Calculated properties

Within r²SCAN, Rh1 Tl2 (I4/mcm) is found to have a volume of 22 Å³ per atom.